DFT results

GFN1-xTB (tight binding) run on Si3GeSn2 (Imm2), +1.5% biaxial strain in the (001) plane finished: strain-induced change in total energy = 2.944 meV/atom, mean in-plane stress (negative in compression) = 1.220 GPa
GFN1-xTB (tight binding) run on In5Al3P7As (Cm), -3% biaxial strain in the (001) plane finished: strain-induced change in total energy = 11.21 meV/atom, mean in-plane stress (negative in compression) = -2.527 GPa
PET-MAD-S 1.6+D3(BJ) (machine-learned potential) run on rutile HfO2 (P42/mnm), -2% (001) biaxial strain finished: strain-induced change in total energy = 12.11 meV/atom, mean in-plane stress (negative in compression) = -7.995 GPa
DFT (PBE) run on SiGe (P-6m2), +1.6% biaxial strain in the (10-10) plane finished: strain-induced change in total energy = 5.856 meV/atom, mean in-plane stress (negative in compression) = 2.573 GPa
WC run on 2H-AlN, +3.6% axial strain along [11-20] at fixed cross-section finished: strain-induced change in total energy = 15.18 meV/atom, σ (uniaxial, tension positive) = 12.45 GPa
DFT (r2SCAN) run on Al2PAs (R3m), -1.5% uniaxial strain along [0001] finished: strain-induced change in total energy = 2.342 meV/atom, σ (uniaxial, tension positive) = -2.259 GPa
PBE+D3(BJ) run on SrSbSe2F (P4/nmm), -2.4% (001) biaxial strain finished: strain-induced change in total energy = 11.28 meV/atom, mean in-plane stress (negative in compression) = -3.248 GPa
DFT (LDA) run on NbKCl6 (F-43m), +1.6% (001) biaxial strain finished: strain-induced change in total energy = 0.691 meV/atom, mean in-plane stress (negative in compression) = 0.221 GPa
MS2 run on Ga5AlN4P2 (Cm), +2% biaxial strain in the (001) plane finished: strain-induced change in total energy = 7.834 meV/atom, mean in-plane stress (negative in compression) = 4.471 GPa
MACE-MPA-0 (machine-learned potential) run on Al2Nb8C3N3 (P-3m1), under uniaxial strain of +0.75% in the [0001] direction finished: strain-induced change in total energy = 0.472 meV/atom, σ (uniaxial, tension positive) = 1.533 GPa
DFT (PBEsol) run on LiI (Fm-3m), (001) in-plane biaxial strain of -3%, no out-of-plane cell relaxation finished: strain-induced change in total energy = 9.461 meV/atom, mean in-plane stress (negative in compression) = -2.056 GPa
DFT (PBEsol) run on PtAsF, 2D form, +3% in-plane uniaxial strain perpendicular to the shortest lattice vector finished: strain-induced change in total energy = 3.700 meV/atom, uniaxial stress as force per unit width (positive for tension) = 1.298 N/m
Buckingham (force field) run on TiO2-II (Pbcn), +1.5% biaxial strain in the (100) plane, other dimensions held finished: strain-induced change in total energy = 6.703 meV/atom, mean in-plane stress (negative in compression) = 6.892 GPa
DFT (r2SCAN) run on HfSeTe, 2D form, under an in-plane biaxial strain of +6% finished: strain-induced change in total energy = 69.37 meV/atom, avg. in-plane σ_2D (tension > 0) = 3.772 N/m
DFT (PBEsol) run on In5Al2PAs6 (Imm2), -1% biaxial strain in the (001) plane finished: strain-induced change in total energy = 1.425 meV/atom, mean in-plane stress (negative in compression) = -0.865 GPa
PET-OMAD-S (machine-learned potential) run on wurtzite InAs (P63mc), -4.5% biaxial strain in the (0001) plane, other dimensions held finished: strain-induced change in total energy = 50.82 meV/atom, mean in-plane stress (negative in compression) = -7.111 GPa